Calculated properties

* individual Nb atom on a free-standing 1H-WSe2 membrane with a single-atom W vacancy, at the transition state for passing through: r2SCAN+rVV10 vertical displacement from the sheet midplane, upward positive -2.24 Å, atoms-in-molecules (AIM) charge on Nb 1.26 e, Hirshfeld magnetic moment of Nb 1.72 Bohr magnetons, N↑ − N↓ 1 Bohr magnetons, nearest-neighbor Nb–Se distance 2.40 Å, E_def(sheet) 1.07 eV